First-principles data

K2EuNb2O7 (space group I4/mmm) / r²SCAN / net magnetic moment μ 0.0 μ_B/atom